Simulation summary

Q: What does HSE06 on r²SCAN geometries give for a Zn atom (bonded to 4 O; 3.64 Å from the defect) at an O vacancy holding two H (charge 0; as two H on metals; the missing O was bonded to 2 In, 1 Ga and 1 Zn; nearest metals Ga at 2.1 Å, In at 2.2 Å, Zn at 2.3 Å, In at 2.5 Å and Zn at 3.2 Å) in amorphous InGaZnO4 (remark: such values missed their lab check; a learned potential made the glass)?
A: The ⁶⁷Zn quadrupole coupling constant (C_Q) is -22.4 MHz.